formula	case	method	remark	activation energy of the reverse reaction [eV]	reaction energy, ΔE [eV]
an O vacancy near the interface of amorphous Al2O3 on ZnO(11-20)	5.5 Å into the ZnO from interface 1, total charge +1, reaction: H in the O vacancy → the vacancy + H on a nearby anion	r2SCAN	one path at one site in one model; the products have a lower arrangement; not checked against measurements	1.00	0.89